Simulation summary

When substitutional vanadium on the Bi site in BiSbTe3 (P2/m) (ordered alloy) is calculated with HSE06 hybrid DFT (remark: this charge state isn't settled), the r_min(V–Te), charge state q = -1 is 2.88 Å and the off-center displacement of V (charge state -1) is 0.24 Å.